AgBa2HfLiS5 (space group #2) by PBE0 (remark: doubtful: it includes the strain energy of another functional's geometry) => energy of mixing ΔE_mix (reference states: Ba2Li2HfS5 and Ba2Ag2HfS5, both in space group C2/m) -2.838 meV/atom